With HLE17, we obtain for ordered Zr₀.₇₅Ti₀.₂₅O₂ in I4̄2m ((001) biaxial strain, ε = +1.6%) (remark: doubtful) a hole effective mass (harmonic mean over directions) of 1.976 m0.
Calculations on C10H10F6ClN2P in C2/m with r2SCAN+rVV10+SOC (remark: doubtful) yield a hole effective mass (harmonic mean over directions) of 6.184 m0.
Calculations on BaSr3SeTe3 in Amm2 (+2% biaxial strain in the (010) plane) with GLLB-SC yield a hole effective mass (harmonic mean over directions) of 0.489 m0.
With DFT (LDA), we obtain for CsKNb2O6 in Amm2 a hole effective mass (harmonic mean over directions) of 1.768 m0.
Calculations on MgIn₂O₄ (magnesium indium oxide) in Cmce with LAK yield a hole effective mass (harmonic mean over directions) of 0.775 m0.
Calculations on AgInGeSe4 in I-4 with GAM (remark: doubtful) yield a hole effective mass (harmonic mean over directions) of 1.487 m0.
With r2SCAN+D3(BJ), we obtain for fcc argon (at 4.5 GPa) (remark: doubtful) a hole effective mass (harmonic mean over directions) of 1.536 m0.
Calculations on Na₂AuCoO₄ in Pm ((100) biaxial strain, ε = +2%) with DFT-PBEsol (remark: doubtful) yield a hole effective mass (harmonic mean over directions) of 4.504 m0.
Calculations on BeMnSe₂ in I4̄2d with HLE17 yield a hole effective mass (harmonic mean over directions) of 0.762 m0 and a maximum local spin moment of 4.461 Bohr magnetons.
Calculations on SbSnPS6 in R3 with DFT-r2SCAN yield a hole effective mass (harmonic mean over directions) of 0.566 m0.
Calculations on K₃Rb₂AuO₂Te in P4̄m2 with DFT (LDA) yield a hole effective mass (harmonic mean over directions) of 1.620 m0.
With r2SCAN+D3(BJ), we obtain for C6H5IN2 in P-1 (at 4 GPa) (remark: doubtful) a hole effective mass (harmonic mean over directions) of 3.598 m0.
Calculations on ordered Hg₀.₂Mg₀.₈S in I4̄ with optB88-vdW (remark: doubtful) yield a hole effective mass (harmonic mean over directions) of 0.660 m0.
With DFT-r2SCAN, we obtain for Pb₂Hg₂ZnSe₅ in I4̄m2 (in the Cd₂Hg₂ZnSe₅ lattice) a hole effective mass (harmonic mean over directions) of 1.292 m0.
Calculations on CH₇N₇O₄ in Pc (+3.6% biaxial strain parallel to (001), zero out-of-plane strain) with HSE06+D3(BJ) (remark: doubtful) yield a hole effective mass (harmonic mean over directions) of 5.575 m0.
Calculations on InS (indium monosulfide) in Pnnm (-3% [100] uniaxial strain) with DFT-PBEsol (remark: doubtful: it relaxed to a cell whose proportions differ from the given one's by over 8%) yield a hole effective mass (harmonic mean over directions) of 0.278 m0, an E(ε) − E(0) of 1.221 meV/atom and a uniaxial stress (tension positive) of -0.479 GPa.